Computed values

Sc(Me-amd)3 adsorbed on Al/Sc-terminated Al3Sc(111) precovered with 10.3 Sc per nm² (2.03 nm² cell, Me-amd: N,N'-dimethylacetamidinate) was studied in rev-vdW-DF2 (remark: the surface itself rearranges), where its longest Sc-N bond length within the adsorbate equals 2.48 Å, its longest C-N bond length within the adsorbate equals 1.51 Å, its C-C bond length within the adsorbate equals 1.53 Å and its C-H bond length within the adsorbate equals 1.14 Å.